Computed values

TiTaMo2O6 [R3]; DFT-r2SCAN; density of states N(E) averaged over approximately E$_F$ ± 0.2 eV: 0.718 states/eV per atom
tetragonal Ti$_3$Au intermetallic [P4/mmm], +2% isotropic strain within the (001) plane; WC; density of states N(E) averaged over approximately E$_F$ ± 0.2 eV: 1.015 states/eV per atom; average Fermi velocity: 2.173 10⁵ m/s
Ti6Al2As [P-62m], on the lattice of Ti6Ga2As; HSE12s; density of states N(E) averaged over approximately E$_F$ ± 0.2 eV: 0.642 states/eV per atom
Sr3GaO [Pm-3m]; OFR2; density of states N(E) averaged over approximately E$_F$ ± 0.2 eV: 0.964 states/eV per atom
tetragonal TaPd$_2$Pt intermetallic [P4/mmm]; revTPSS; density of states N(E) averaged over approximately E$_F$ ± 0.2 eV: 1.441 states/eV per atom; average Fermi velocity: 2.236 10⁵ m/s
tetragonal ordered TiIn$_{0.5}$Ga$_{0.5}$ [P4/mmm]; r2SCAN-L; density of states N(E) averaged over approximately E$_F$ ± 0.2 eV: 0.738 states/eV per atom; average Fermi velocity: 3.266 10⁵ m/s
tetragonal NbAu$_4$ intermetallic [I4/m], ε_[001] = -0.8%, uniaxial; DFT-HSE06; density of states N(E) averaged over approximately E$_F$ ± 0.2 eV: 0.620 states/eV per atom; strain-induced change in total energy: 0.432 meV atom⁻¹; uniaxial stress (+ tensile, − compressive): -0.902 GPa
orthorhombic NbWRhCu intermetallic [Pmm2]; BEEF-vdW; density of states N(E) averaged over approximately E$_F$ ± 0.2 eV: 0.685 states/eV per atom; average Fermi velocity: 4.063 10⁵ m/s
hexagonal Y$_3$AgAl$_5$ intermetallic [P-62m]; DFT (LDA); density of states N(E) averaged over approximately E$_F$ ± 0.2 eV: 0.363 states/eV per atom
tetragonal Hf$_4$W intermetallic [I4/m]; DFT-HSE06; density of states N(E) averaged over approximately E$_F$ ± 0.2 eV: 0.891 states/eV per atom
orthorhombic chromium nitride Cr$_4$N [Cmmm]; DFT-HSE06; density of states N(E) averaged over approximately E$_F$ ± 0.2 eV: 0.766 states/eV per atom
Sc3GaC [P63/mmc]; DFT-HSE06; density of states N(E) averaged over approximately E$_F$ ± 0.2 eV: 0.121 states/eV per atom
L12 Co$_3$Ti [Pm-3m], -1.5% isotropic strain within the (001) plane; AM05+SOC; density of states N(E) averaged over approximately E$_F$ ± 0.2 eV: 1.251 states/eV per atom; highest spin moment of any atom: 1.093 μB; maximum magnitude of the site-projected orbital moment: 0.062 μB
cubic ScIr$_2$In intermetallic [Fm-3m]; r2SCAN+rVV10; density of states N(E) averaged over approximately E$_F$ ± 0.2 eV: 0.170 states/eV per atom; average Fermi velocity: 4.463 10⁵ m/s
hexagonal tin molybdenum telluride SnMoTe$_4$ [P-6m2]; rVV10; density of states N(E) averaged over approximately E$_F$ ± 0.2 eV: 0.405 states/eV per atom
BaY2O2 [I4/mmm]; HISS; density of states N(E) averaged over approximately E$_F$ ± 0.2 eV: 0.373 states/eV per atom; VRH shear modulus G: 19.97 GPa; VRH-averaged elastic modulus E: 50.76 GPa; elastic constant C$_{11}$: 87.15 GPa; elastic constant C$_{12}$: 17.03 GPa; elastic constant C$_{13}$: 17.07 GPa
tetragonal scandium titanium oxide Sc$_4$TiO$_4$ [I4/m], lattice fixed to that of Sc$_4$TiN$_4$; OFR2; density of states N(E) averaged over approximately E$_F$ ± 0.2 eV: 0.655 states/eV per atom
Ag2MgGeTe4 [I-42m], on the lattice of K2MgGeTe4; DFT-PBEsol; density of states N(E) averaged over approximately E$_F$ ± 0.2 eV: 0.125 states/eV per atom
RuPtP [F-43m]; SCAN; density of states N(E) averaged over approximately E$_F$ ± 0.2 eV: 0.311 states/eV per atom; average Fermi velocity: 9.368 10⁵ m/s
SrAg2Zn [R-3m]; DFT-r2SCAN; density of states N(E) averaged over approximately E$_F$ ± 0.2 eV: 0.407 states/eV per atom; average Fermi velocity: 8.435 10⁵ m/s; unscreened plasma energy averaged over polarisation directions: 6.089 eV; Drude plasma frequency for light polarized in the basal plane: 6.964 eV; ω$_p$ ∥ c: 3.775 eV; ρ$_{0λ}$ averaged over transport directions: 12.77 10⁻¹⁶ Ω m²
tetragonal ordered Sn$_{0.3}$Si$_{0.7}$ [I-4m2], -1.5% isotropic strain within the (001) plane; DFT-PBEsol; density of states N(E) averaged over approximately E$_F$ ± 0.2 eV: 0.196 states/eV per atom; strain-induced change in total energy: 3.811 meV atom⁻¹; average in-plane stress (σ$_{xx}$ + σ$_{yy}$)/2 (tensile > 0): -1.547 GPa
trigonal scandium oxide Sc$_6$O [P-31m], at p = 0.5 GPa; WC; density of states N(E) averaged over approximately E$_F$ ± 0.2 eV: 1.535 states/eV per atom
fluorite-type Sn$_2$Pt; OFR2; density of states N(E) averaged over approximately E$_F$ ± 0.2 eV: 0.337 states/eV per atom; average Fermi velocity: 8.864 10⁵ m/s
tetragonal In$_2$Zn$_2$NiPdNb$_2$ [P-4m2]; DFT-PBEsol; density of states N(E) averaged over approximately E$_F$ ± 0.2 eV: 0.859 states/eV per atom; VRH shear modulus G: 26.62 GPa; VRH-averaged elastic modulus E: 75.27 GPa; elastic constant C$_{11}$: 198.3 GPa; elastic constant C$_{12}$: 114.8 GPa; elastic constant C$_{13}$: 139.5 GPa
YNiBi [P63/mmc]; mBEEF (remark: doubtful: the k-mesh, or the interpolation on it, may be too coarse); density of states N(E) averaged over approximately E$_F$ ± 0.2 eV: 0.368 states/eV per atom
Ti2VRh [P4/mmm]; DFT-PBEsol; density of states N(E) averaged over approximately E$_F$ ± 0.2 eV: 1.014 states/eV per atom; average Fermi velocity: 3.341 10⁵ m/s; VRH shear modulus G: 72.11 GPa; VRH-averaged elastic modulus E: 191.0 GPa; elastic constant C$_{11}$: 249.8 GPa; elastic constant C$_{12}$: 173.7 GPa
cubic Ti$_3$In intermetallic [Pm-3n]; WC; density of states N(E) averaged over approximately E$_F$ ± 0.2 eV: 1.291 states/eV per atom
HfZrNi4B4 [Cmmm]; GAM; density of states N(E) averaged over approximately E$_F$ ± 0.2 eV: 0.538 states/eV per atom
CdCo2P2 [I4/mmm], -0.75% biaxial strain in the (100) plane; DFT-HSE06; density of states N(E) averaged over approximately E$_F$ ± 0.2 eV: 0.299 states/eV per atom; strain-induced change in total energy: 1.348 meV atom⁻¹; average in-plane stress (σ$_{xx}$ + σ$_{yy}$)/2 (tensile > 0): -2.211 GPa
orthorhombic TiRhPdCu intermetallic [Pmmm]; rev-vdW-DF2; density of states N(E) averaged over approximately E$_F$ ± 0.2 eV: 0.242 states/eV per atom; average Fermi velocity: 3.494 10⁵ m/s
SrAl5 [F-43m], on the lattice of SrMg5; DFT-r2SCAN (remark: doubtful); density of states N(E) averaged over approximately E$_F$ ± 0.2 eV: 0.557 states/eV per atom
tetragonal TaCoAl$_5$ intermetallic [P4/mmm]; DFT-PBEsol; density of states N(E) averaged over approximately E$_F$ ± 0.2 eV: 0.486 states/eV per atom; VRH shear modulus G: 76.75 GPa; VRH-averaged elastic modulus E: 193.4 GPa; elastic constant C$_{11}$: 239.9 GPa; elastic constant C$_{12}$: 64.46 GPa; elastic constant C$_{13}$: 86.51 GPa